Simulation summary

Compound, Symmetry, Case, Functional, Remark, Result
Cr1 S6 Ta2, "P3̄1m, trigonal", -, MS0, doubtful: it includes the strain energy of another functional's geometry, energy of formation -0.9 eV per atom
Cd1 Hg1 Te6 Zn4, "P3m1, trigonal", -, HSE06, -, calculated smallest direct gap 1.213 eV; hole mass (harmonic mean over directions) 0.297 m_e
In1 Pd3 Sn2, "P6/mmm, hexagonal", P6/mmm atomic arrangement with 30% mixed pairs, BLYP, -, calculated band gap 0.0 eV
Hf1 Sb1, "P2₁3, cubic", -, PET-OMat-S (machine-learned potential), -, volume 22 Å³ per atom
stishovite (SiO₂), -, -, r²SCAN+D3(BJ), doubtful: it includes the strain energy of another functional's geometry, energy relative to the Pa-3 structure -382.8 meV/atom
RbKNaSb, P-3m1, -, LDA, -, energy of formation -0.5 eV per atom
La2Au4AgSn3, P-4m2, -, HSE06, -, density of states within about 0.2 eV of the Fermi level 0.409 states/eV per atom
Al3 As1 In1 N3, "Cm, monoclinic", -, MS-PBEl, -, energy of formation -0.6 eV per atom
Co1 Sc6 Zn5, "Immm, orthorhombic", -, PET-OMat-S (machine-learned potential), -, volume 18 Å³ per atom
Hf3 O8 Si1, "I4̄2m, tetragonal", -, vdW-DF, doubtful, mean electron mass 1.62 electron masses
CaIr2In2, I4/mmm, -, v2-sregTM, -, density of states within about 0.2 eV of the Fermi level 0.440 states/eV per atom
Ce2 Cu1 Ge4 Rh1, "Amm2, orthorhombic", -, PBEsol, -, volume 19 Å³ per atom